Simulation summary

crystal; space group; theory; result
tetragonal MgSnN2; I-42d; r2SCAN shifted to the HSE06 gap; "calculated absorption onset energy minus bandgap 0.01 eV; threshold energy for direct absorption of 10 per micrometer 3.04 eV; optical absorption coefficient for vertical transitions at a wavelength of 589 nm 0.00 per μm; ideal solar cell efficiency η (thickness L = 0.5 μm, direct absorption) 18.5 %"
monoclinic BaMo2O3(PO4)(P2O7); Cc; r2SCAN+U shifted to the HSE06 gap; "calculated absorption onset energy minus bandgap 0.28 eV; threshold energy for direct absorption of 10 per micrometer 2.14 eV; ideal solar cell efficiency η (thickness L = 0.5 μm, direct absorption) 14.7 %"
monoclinic PbEu(OH)2Br2; Cm; r2SCAN shifted to the HSE06 gap; "calculated absorption onset energy minus bandgap 0.07 eV; threshold energy for direct absorption of 10 per micrometer 1.90 eV; optical absorption coefficient for vertical transitions at a wavelength of 589 nm 9.6 per μm; ideal solar cell efficiency η (thickness L = 0.5 μm, direct absorption) 25.5 %"
LaZn3As3; Pnma; r2SCAN shifted to the HSE06 gap; "calculated absorption onset energy minus bandgap 0.52 eV; threshold energy for direct absorption of 10 per micrometer 1.77 eV; optical absorption coefficient for vertical transitions at a wavelength of 589 nm 23 per μm; ideal solar cell efficiency η (thickness L = 0.5 μm, direct absorption) 9.2 %"
monoclinic Tl2OsBr4Cl2; C2/m; r2SCAN+rVV10 shifted to the HSE06 gap; "calculated absorption onset energy minus bandgap 0.07 eV; threshold energy for direct absorption of 10 per micrometer 2.34 eV; optical absorption coefficient for vertical transitions at a wavelength of 589 nm 0.84 per μm; ideal solar cell efficiency η (thickness L = 0.5 μm, direct absorption) 22.2 %"
Ba3MgRe2N6; P-3m1; r2SCAN shifted to the HSE06 gap; "calculated absorption onset energy minus bandgap 0.77 eV; threshold energy for direct absorption of 10 per micrometer 3.28 eV; optical absorption coefficient for vertical transitions at a wavelength of 589 nm 0.00 per μm; ideal solar cell efficiency η (thickness L = 0.5 μm, direct absorption) 11.2 %"
orthorhombic Ba4AgCuO6; Cmcm; r2SCAN shifted to the HSE06 gap; "calculated absorption onset energy minus bandgap 0.14 eV; threshold energy for direct absorption of 10 per micrometer 2.50 eV; optical absorption coefficient for vertical transitions at a wavelength of 589 nm 0.00 per μm; ideal solar cell efficiency η (thickness L = 0.5 μm, direct absorption) 13.0 %"
orthorhombic Tl2YNpO8; Cmmm; r2SCAN shifted to the HSE06 gap; "calculated absorption onset energy minus bandgap 0.71 eV; threshold energy for direct absorption of 10 per micrometer 3.51 eV; optical absorption coefficient for vertical transitions at a wavelength of 589 nm 0.00 per μm; ideal solar cell efficiency η (thickness L = 0.5 μm, direct absorption) 9.3 %"
Rb2As2Se3S; P1; r2SCAN+rVV10 shifted to the HSE06 gap; "calculated absorption onset energy minus bandgap 0.27 eV; threshold energy for direct absorption of 10 per micrometer 2.72 eV; optical absorption coefficient for vertical transitions at a wavelength of 589 nm 0.00 per μm; ideal solar cell efficiency η (thickness L = 0.5 μm, direct absorption) 10.6 %"
trigonal BaMg2Bi2; P-3m1; r2SCAN shifted to the HSE06 gap+SOC; "calculated absorption onset energy minus bandgap 0.29 eV; threshold energy for direct absorption of 10 per micrometer 1.55 eV; optical absorption coefficient for vertical transitions at a wavelength of 589 nm 24 per μm; ideal solar cell efficiency η (thickness L = 0.5 μm, direct absorption) 13.5 %"
chalcopyrite CdSiSb2; -; r2SCAN+rVV10 shifted to the HSE06 gap; "calculated absorption onset energy minus bandgap 0.22 eV; threshold energy for direct absorption of 10 per micrometer 1.83 eV; optical absorption coefficient for vertical transitions at a wavelength of 589 nm 36 per μm; ideal solar cell efficiency η (thickness L = 0.5 μm, direct absorption) 25.4 %"
monoclinic Tl2OsCl6; C2/m; r2SCAN+rVV10 shifted to the HSE06 gap; "calculated absorption onset energy minus bandgap 0.11 eV; threshold energy for direct absorption of 10 per micrometer 1.53 eV; optical absorption coefficient for vertical transitions at a wavelength of 589 nm 2.0 per μm; ideal solar cell efficiency η (thickness L = 0.5 μm, direct absorption) 21.1 %"
monoclinic Ag3RuF6; P2_1/c; r2SCAN shifted to the HSE06 gap; "calculated absorption onset energy minus bandgap 0.50 eV; threshold energy for direct absorption of 10 per micrometer 4.38 eV; optical absorption coefficient for vertical transitions at a wavelength of 589 nm 0.22 per μm; ideal solar cell efficiency η (thickness L = 0.5 μm, direct absorption) 11.4 %"
monoclinic Sr5PbTe6; C2/m; r2SCAN shifted to the HSE06 gap+SOC; "calculated absorption onset energy minus bandgap 0.23 eV; threshold energy for direct absorption of 10 per micrometer 2.92 eV; optical absorption coefficient for vertical transitions at a wavelength of 589 nm 0.00 per μm; ideal solar cell efficiency η (thickness L = 0.5 μm, direct absorption) 7.9 %"
triclinic C10H7BrN2O2; P-1; r2SCAN+rVV10 shifted to the HSE06 gap; "calculated absorption onset energy minus bandgap 0.10 eV; threshold energy for direct absorption of 10 per micrometer 2.51 eV; optical absorption coefficient for vertical transitions at a wavelength of 589 nm 0.00 per μm; ideal solar cell efficiency η (thickness L = 0.5 μm, direct absorption) 13.3 %"
Sc5Tc2O12; C2/m; r2SCAN shifted to the HSE06 gap; "calculated absorption onset energy minus bandgap 0.52 eV; threshold energy for direct absorption of 10 per micrometer 1.98 eV; optical absorption coefficient for vertical transitions at a wavelength of 589 nm 14 per μm; ideal solar cell efficiency η (thickness L = 0.5 μm, direct absorption) 17.3 %"
orthorhombic KNaP3; Fmmm; r2SCAN shifted to the HSE06 gap; "calculated absorption onset energy minus bandgap 0.59 eV; threshold energy for direct absorption of 10 per micrometer 1.73 eV; optical absorption coefficient for vertical transitions at a wavelength of 589 nm 26 per μm; ideal solar cell efficiency η (thickness L = 0.5 μm, direct absorption) 16.9 %"
LaU2O6; P21; r2SCAN+U shifted to the HSE06 gap; "calculated absorption onset energy minus bandgap 0.07 eV; threshold energy for direct absorption of 10 per micrometer 2.12 eV; optical absorption coefficient for vertical transitions at a wavelength of 589 nm 8.2 per μm; ideal solar cell efficiency η (thickness L = 0.5 μm, direct absorption) 25.0 %"
KP; P212121; r2SCAN+rVV10 shifted to the HSE06 gap; "calculated absorption onset energy minus bandgap 0.01 eV; threshold energy for direct absorption of 10 per micrometer 2.38 eV; optical absorption coefficient for vertical transitions at a wavelength of 589 nm 4.4 per μm; ideal solar cell efficiency η (thickness L = 0.5 μm, direct absorption) 26.0 %"
InAlS2; C2/m; r2SCAN+rVV10 shifted to the HSE06 gap; "calculated absorption onset energy minus bandgap 0.14 eV; threshold energy for direct absorption of 10 per micrometer 2.81 eV; optical absorption coefficient for vertical transitions at a wavelength of 589 nm 0.00 per μm; ideal solar cell efficiency η (thickness L = 0.5 μm, direct absorption) 16.8 %"
monoclinic AgAlTeS; Cc; r2SCAN+rVV10 shifted to the HSE06 gap; "calculated absorption onset energy minus bandgap 0.25 eV; threshold energy for direct absorption of 10 per micrometer 3.48 eV; optical absorption coefficient for vertical transitions at a wavelength of 589 nm 0.00 per μm; ideal solar cell efficiency η (thickness L = 0.5 μm, direct absorption) 9.6 %"
AgZn2F6; C2/m; r2SCAN shifted to the HSE06 gap; "calculated absorption onset energy minus bandgap 0.19 eV; threshold energy for direct absorption of 10 per micrometer 2.49 eV; optical absorption coefficient for vertical transitions at a wavelength of 589 nm 0.00 per μm; ideal solar cell efficiency η (thickness L = 0.5 μm, direct absorption) 14.5 %"
BaCrWO6; C2; r2SCAN+U shifted to the HSE06 gap; "calculated absorption onset energy minus bandgap 0.03 eV; threshold energy for direct absorption of 10 per micrometer 2.76 eV; optical absorption coefficient for vertical transitions at a wavelength of 589 nm 0.00 per μm; ideal solar cell efficiency η (thickness L = 0.5 μm, direct absorption) 7.3 %"
orthorhombic RbBi2Cl7; Cmmm; r2SCAN shifted to the HSE06 gap+SOC; "calculated absorption onset energy minus bandgap 0.09 eV; threshold energy for direct absorption of 10 per micrometer 2.36 eV; optical absorption coefficient for vertical transitions at a wavelength of 589 nm 0.00 per μm; ideal solar cell efficiency η (thickness L = 0.5 μm, direct absorption) 18.3 %"